Relaxed structures from a DFT study of B on As's site in InAl3As4 (P-43m)

They can include metastable forms and reference structures, such as a clean host or a free molecule. Learned potentials proposed many of the starting structures, and made any amorphous part.

A periodic cell (Al18As23BIn6), relaxed in HSE06 with forces of up to 0.17 eV/Å left:
48
Lattice="-5.7807 -5.7807 5.7807 -5.7807 5.7807 5.7807 -5.7807 0 -11.5614" pbc="T T T"
As -7.262 -1.464 -9.974
Al -8.685 0.015 -8.585
As -7.265 1.528 -7.276
As -10.036 -1.539 -7.231
In -11.553 -0.015 -5.77
In -5.772 -0.024 -5.794
In -11.588 -5.717 -5.72
Al -8.628 2.901 -5.738
Al -8.793 -3.053 -5.646
As -13.044 -1.516 -4.252
As -7.298 -1.534 -4.301
As -10.051 1.503 -4.271
B -9.894 -4.157 -4.142
Al -11.497 -3.102 -3.087
Al -5.781 -2.886 -2.898
Al -14.395 0.03 -2.88
Al -8.654 -0.021 -2.905
Al -2.882 0.019 -2.873
Al -11.519 2.895 -2.836
As -10.056 -1.59 -1.598
As -7.294 -4.279 -1.531
As -4.269 -1.49 -1.49
As -13.058 1.53 -1.474
As -7.279 1.501 -1.497
As -10.002 4.32 -1.523
As -15.787 -1.422 -1.424
In -11.559 -0.063 -0.053
Al -8.661 -2.893 -0.023
In -5.767 0.029 0.023
Al -8.662 2.908 -0.001
As -10.06 -4.266 1.501
As -13.066 -1.466 1.533
As -7.284 -1.489 1.5
As -10.067 1.491 1.466
As -7.27 4.308 1.517
As -4.269 1.531 1.552
Al -14.572 0.137 2.746
Al -11.567 -2.876 2.893
Al -5.759 -2.85 2.894
Al -8.67 0.028 2.886
Al -5.783 2.946 2.941
As -7.275 -4.211 4.313
As -10.059 -1.483 4.276
As -7.27 1.52 4.303
Al -8.69 -2.835 5.813
In -11.56 0.027 5.767
Al -8.646 2.924 5.799
As -10.046 1.516 7.295

A periodic cell (Al18As23BIn6), relaxed in DD-RSH-CAM:
48
Lattice="-5.7807 -5.7807 5.7807 -5.7807 5.7807 5.7807 -5.7807 0 -11.5614" pbc="T T T"
As -7.279 -1.492 -9.96
Al -8.68 0.033 -8.59
As -7.254 1.542 -7.284
As -10.018 -1.534 -7.238
In -11.552 -0.018 -5.771
In -5.787 -0.028 -5.794
Al -8.618 2.888 -5.728
Al -8.796 -3.04 -5.636
As -7.307 -1.532 -4.281
As -10.047 1.5 -4.265
As -13.033 -1.521 -4.237
B -9.85 -4.092 -4.079
Al -11.446 -3.06 -3.046
Al -5.78 -2.88 -2.89
Al -14.385 0.039 -2.887
Al -8.651 -0.01 -2.885
Al -2.898 0.032 -2.892
Al -11.51 2.884 -2.83
As -10.051 -1.553 -1.562
As -7.303 -4.268 -1.532
As -15.759 -1.473 -1.472
As -4.257 -1.492 -1.498
As -13.068 1.542 -1.468
As -7.276 1.518 -1.498
As -10.002 4.319 -1.522
Al -8.658 -2.878 -0.016
In -11.558 -0.039 -0.034
In -5.775 0.016 0.009
Al -8.665 2.91 0.001
As -10.067 -4.256 1.49
As -13.074 -1.46 1.54
As -7.285 -1.491 1.516
As -10.062 1.508 1.487
As -4.269 1.517 1.536
As -7.279 4.302 1.524
Al -14.576 0.146 2.755
Al -11.565 -2.867 2.89
Al -5.743 -2.842 2.892
Al -8.664 0.035 2.894
Al -5.777 2.919 2.915
As -7.287 -4.197 4.288
As -10.044 -1.488 4.278
As -7.273 1.529 4.304
In -5.929 5.665 5.668
Al -8.683 -2.837 5.829
In -11.571 0.019 5.762
Al -8.663 2.91 5.807
As -10.054 1.505 7.298
